Q: What does DFT (PBEsol) give for the (11-20) surface of CuPt-ordered In2SbAs [R3m] (4.4 Å film)?
A: The mean distance to the nearest neighbour is 2.647 Å, the distance between the film's outermost nuclei is 3.098 Å and the shortest distance between two atoms is 2.594 Å.

Q: What does DFT (PBEsol) give for the (11$\bar{2}$0) surface of Ru$_{2}$NiCu [R$\bar{3}$m] (d$_{slab}$ = 3.9 Å)?
A: The mean distance to the nearest neighbour is 2.419 Å, the distance between the film's outermost nuclei is 2.472 Å and the shortest distance between two atoms is 2.341 Å.